Simulation summary

## bare Pd(111), surface Pd atom (bonded to 9 Pd, and to O of the adsorbate; 0.1 Å above the adsorbate-free surface's top heavy atom; one of 3 alike) beside intact adsorbed RuO4, coverage 0.95 per nm²
RPBE ΔSCF on r2SCAN+rVV10 geometries results
remark: its lab check passed, but had no case like this
Pd 3d5/2 binding energy (referenced to the Fermi level, calibrated to one measured line): 335.35 eV
Pd 3d5/2 relative binding energy (substrate line set to zero): 0.26 eV